Simulation summary

GaRu2Sc3 in P4/mmm, (001) biaxial strain, ε = +2% by MACE-MPA-0 (machine-learned potential) → V/N 17.7 Å3/atom